Simulation summary

crystal & case & functional & remark & result \\
\hline
amorphous Al$_{2}$O$_{3}$ with 7.2×10¹⁴ OH/cm² & reaction O-H* + Ru(EtCp)2 → O-Ru(EtCp)* + EtCpH (Ru(EtCp)2 = bis(ethylcyclopentadienyl)ruthenium) at a full inhibitor layer of acetic acid (bound by AcOH + OH* → C2H3O2* + H2O; 5.4 per nm²), in-plane cell area 1.11 nm², pressure of the gas 10 Pa & transition-state theory on rev-vdW-DF2//r2SCAN+rVV10 & not checked against measurements; crowded by its periodic images; from a constrained structure, not a true saddle; one patch of a glass that a learned potential made; the reference layer relaxed to a lower form; the slab has a lower form; with estimated vibrations & log10 of the rate constant of the reaction from the adsorbed state in s⁻¹ (250 °C) -47.4 \\
bare ruthenium(0001) & reaction [C4H9S]* + Ru(dmbd)(CO)3 → [C4H9S]Ru(dmbd)(CO)2* + CO (Ru(dmbd)(CO)3 = tricarbonyl(2,3-dimethylbutadiene)ruthenium) at a full inhibitor layer of butanethiol (bound by BuSH → C4H9S* + ½ H2; 5.7 per nm²), in-plane cell area 1.57 nm², pressure of the gas 10 Pa & transition-state theory on rev-vdW-DF2//r2SCAN+rVV10 & not checked against measurements; from a constrained structure, not a true saddle; with estimated vibrations & log10 of the rate constant of the reaction from the adsorbed state in s⁻¹ (250 °C) -52.8 \\
amorphous SiO$_{2}$ with 4.1×10¹⁴ OH/cm² & reaction O-[C3H9Si]* + ZnEt2 → O-ZnEt* + [C3H9Si]Et (ZnEt2 = diethylzinc) at a full inhibitor layer of (dimethylamino)trimethylsilane (bound by SiMe3(NMe2) + H* → SiC3H9* + C2H7N; 2.8 per nm²), in-plane cell area 1.45 nm², pressure of the gas 10 Pa & transition-state theory on rev-vdW-DF2//r2SCAN+rVV10 & not checked against measurements; one patch of a glass that a learned potential made; the slab has a lower form; with estimated vibrations & log10 of the rate constant of the reaction from the adsorbed state in s⁻¹ (250 °C) -8.8 \\
bare copper(111) & reaction [C5H4N]* + Ru(EtCp)2 → EtCp* + [C5H4N]Ru(EtCp)* (Ru(EtCp)2 = bis(ethylcyclopentadienyl)ruthenium) at a full inhibitor layer of pyridine (bound by pyridine → C5H4N* + ½ H2; 4.7 per nm²), in-plane cell area 1.48 nm², pressure of the gas 10 Pa & transition-state theory on optB88-vdW//r2SCAN+rVV10 & not checked against measurements; from a constrained structure, not a true saddle; with estimated vibrations & log10 of the rate constant of the reaction from the adsorbed state in s⁻¹ (250 °C) -44.1 \\
amorphous HfO$_{2}$ with 6.7×10¹⁴ OH/cm² & reaction MeSH → SMe* + H* (by S-H scission; MeSH = methanethiol), in-plane cell area 1.19 nm², pressure of the gas 10 Pa & transition-state theory on rev-vdW-DF2//r2SCAN+rVV10 & this method missed its lab check on sticking probabilities; one patch of a glass that a learned potential made; other bonds change too; with estimated vibrations & log10 of the rate constant of the reaction from the adsorbed state in s⁻¹ (250 °C) 9.5 \\
amorphous Si3N4 with 4.3 NH2 and 4.3 NH per nm² & reaction [C2H3O2]* + Hf(OtBu)4 → OtBu* + [C2H3O2]Hf(OtBu)3 (Hf(OtBu)4 = tetrakis(tert-butoxo)hafnium) at a full inhibitor layer of acetic acid (bound by AcOH + NH2* → C2H3O2* + NH3; 4.3 per nm²), 1.16 nm² cell, gas at 10 Pa & transition-state theory on ωB97M-V//r2SCAN+rVV10 & not checked against measurements; a higher saddle may lie on the way; crowded by its periodic images; from a constrained structure, not a true saddle; its edge-sharing tetrahedra may be unusually reactive; one patch of a glass that a learned potential made; the slab has a lower form; with estimated vibrations & log10 of the rate constant of the reaction from the adsorbed state in s⁻¹ (250 °C) -14.8 \\
bare molybdenum(110) & reaction MoOF4 → MoF4* + O* at a full inhibitor layer of acetylacetone (enol) (bound by Hacac → C5H7O2* + ½ H2; 3.3 per nm²), in-plane cell area 1.54 nm², pressure of the gas 10 Pa & transition-state theory on optB88-vdW//r2SCAN+rVV10 & not checked against measurements; each molecule is taken to wait as the bound ion; from a constrained structure, not a true saddle; the adsorbed precursor is ionized, so this holds only at about one per cell; with estimated vibrations & log10 of the rate constant of the reaction from the adsorbed state in s⁻¹ (400 °C) 0.4 \\
pristine (100) surface of TiN & reaction MoCl5 → MoCl4* + Cl* at a full inhibitor layer of hexanethiol (bound by HexSH → C6H13S* + ½ H2; 5.6 per nm²), in-plane cell area 1.78 nm², pressure of the gas 10 Pa & transition-state theory on optB88-vdW//r2SCAN+rVV10 & not checked against measurements; from a constrained structure, not a true saddle; the adsorbed precursor is ionized, so this holds only at about one per cell; the inhibitors move aside, over an unknown barrier; the top may be a constrained point on the way into the layer; with estimated vibrations & log10 of the rate constant of the reaction from the adsorbed state in s⁻¹ (400 °C) -11.9 \\
amorphous InGaZnO$_{4}$ with 6.9×10¹⁴ OH/cm² & reaction HfCl4 → HfCl3* + Cl* at a full inhibitor layer of aniline (bound by aniline + OH* → C6H6N* + H2O; 4.3 per nm²), less one molecule per cell,, in-plane cell area 1.16 nm², pressure of the gas 10 Pa & transition-state theory on HSE06-D3(BJ)//r2SCAN+rVV10 & not checked against measurements; from a constrained structure, not a true saddle; one patch of a glass that a learned potential made; the slab has a lower form; with estimated vibrations & log10 of the rate constant of the reaction from the adsorbed state in s⁻¹ (250 °C) 6.3 \\
bare tungsten(110) & reaction HfCp2Cl2 → C10H9Cl2Hf* + H* (by C-H scission; HfCp2Cl2 = dichlorobis(cyclopentadienyl)hafnium) at a full inhibitor layer of acetic acid (bound by AcOH → C2H3O2* + ½ H2; 7.4 per nm²), less one molecule per cell,, in-plane cell area 1.48 nm², pressure of the gas 10 Pa & transition-state theory on rev-vdW-DF2//r2SCAN+rVV10 & not checked against measurements; from a constrained structure, not a true saddle; its electronic state is in doubt; with estimated vibrations & log10 of the rate constant of the reaction from the adsorbed state in s⁻¹ (250 °C) -29.8 \\
bare C54-TiSi2(001) & reaction [C4H7O]* + Hf(NMe2)4 → NMe2* + [C4H7O]Hf(NMe2)3* (Hf(NMe2)4 = tetrakis(dimethylamido)hafnium) at a full inhibitor layer of butanal (bound by butanal → C4H7O* + H*; 3.8 per nm²), less one molecule per cell,, 1.57 nm² cell, gas at 10 Pa & transition-state theory on rev-vdW-DF2//r2SCAN+rVV10 & not checked against measurements; an unconfirmed saddle; the slab has a lower form; with estimated vibrations & log10 of the rate constant of the reaction from the adsorbed state in s⁻¹ (250 °C) -3.9 \\
amorphous Ta2O5 with 4.7 OH per nm² & reaction MoCl5 → MoCl4* + Cl* at a full inhibitor layer of aniline (bound by aniline + OH* → C6H6N* + H2O; 3.9 per nm²), less one molecule per cell,, 1.27 nm² cell, gas at 10 Pa & transition-state theory on optB88-vdW//r2SCAN+rVV10 & not checked against measurements; an unconfirmed saddle; one patch of a glass that a learned potential made; the adsorbed precursor is ionized, so this holds only at about one per cell; the slab has a lower form; with estimated vibrations & log10 of the rate constant of the reaction from the adsorbed state in s⁻¹ (400 °C) 7.0 \\
Si(110), with one H on each top Si atom & reaction GeH4 → GeH3* + H* (opening one of the surface's Si-Si bonds), 1.25 nm² cell, gas at 10 Pa & transition-state theory on optB88-vdW//r2SCAN+rVV10 & r2SCAN+rVV10 missed its lab check on sticking probabilities; with estimated vibrations & log10 of the rate constant of the reaction from the adsorbed state in s⁻¹ (250 °C) -11.8 \\